Calculations on tetragonal Y5CuGa4(101) [No. 123] (slab thickness = 3.4 Å) with r2SCAN+SOC yield a work function of 3.50 eV.

With vdW-DF-cx, we obtain for the (10-10) surface of LaRuIn [P-62m] (6.4 Å film) (remark: doubtful: it includes the strain energy of another functional's geometry) a surface energy of 1.42 J/m².

With HLE16, we obtain for the (010) surface of MgHg2Te3 [Imm2] (6.9 Å film) a calculated band gap of 1.79 eV.

With PBEsol+D3(BJ), we obtain for a two-dimensional crystal of 3R-Lu2CCl2 (1 ML) a hole mass (harmonic mean over directions) of 0.673 m_e.